Computed values

At the r2SCAN molecular dynamics level, one impact of a neutral 25 eV Ar atom on (0001) surface of β-Si3N4 bearing 6.0 F and 6.0 NH per nm² (at normal incidence onto a 0 K slab, aimed 0.1 Å from the highest Si, flight line 0.93 Å from F (height 1.1 Å above the top) and 0.10 Å from Si (depth 0.1 Å below the top)) (remark: one trajectory, not a mean) shows a greatest depth of the Ar (below the host's highest atom, negative above it) of -1.22 Å, a closest approach of the projectile to any F atom of 1.68 Å, a closest approach of the projectile to any H atom of 2.07 Å, a closest approach of the projectile to any N atom of 2.08 Å, a closest approach of the projectile to any Si atom of 1.80 Å and a greatest recoil energy of any of the slab's Si atoms of 1.92 eV.
At the r2SCAN molecular dynamics level, one impact of a neutral 25 eV Ar atom on HF-treated α-cristobalite SiO2(101), 4.9 single silanols and 2.5 added HF per nm² (at normal incidence onto a 0 K slab, aimed 0.1 Å from the highest Si, flight line 0.65 Å from F (height 0.4 Å above the top) and 0.10 Å from Si (depth 1.1 Å below the top)) (remark: one trajectory, not a mean) shows a greatest depth of the Ar (below the host's highest atom, negative above it) of -0.26 Å, a closest approach of the projectile to any F atom of 1.61 Å, a closest approach of the projectile to any H atom of 2.45 Å, a closest approach of the projectile to any O atom of 2.00 Å and a closest approach of the projectile to any Si atom of 2.27 Å.
According to r2SCAN molecular dynamics, one impact of a neutral 50 eV Ar atom on (2×1)-reconstructed silicon (100) surface with one hydrogen atom bonded to each dimer atom (normal-incidence trajectory aimed 0.1 Å off the centre of the widest gap between topmost atoms, 1.91 Å from Si 1.2 Å below the top and 0.15 Å from Si 2.5 Å below the top, slab at 0 K) (remark: the slab is thin for this impact; one trajectory, not a mean) has a greatest depth of the Ar (below the host's highest atom, negative above it) of 3.72 Å.